Calculations on the reaction of Ti(CH₃O)₂Br₂ with CH₃OH to form Ti(CH₃O)₃Br and HBr in the gas phase with PBE0-D3(BJ)//ωB97X-D3(BJ) (remark: the same calculation in ωB97M-V missed its lab check on transition metals' reaction enthalpies) yield a reaction enthalpy at 298 K of 18.6 kJ/mol.